Calculations on a Zn atom (bonded to 4 O; 3.69 Å from the defect) at an O vacancy (charge +2; the missing O was bonded to 1 In, 2 Ga and 1 Zn; nearest metals Ga at 1.9 Å, Ga at 2.0 Å, Zn at 2.1 Å, In at 2.5 Å and Zn at 3.7 Å) in InGaZnO₄ (amorphous, low density, 5.24 g/cm³) with LAK on r2SCAN geometries (remark: such values missed their lab check; a learned potential made the glass; includes a lasting rearrangement of the glass) yield a quadrupole coupling C_Q of ⁶⁷Zn of 28.2 MHz.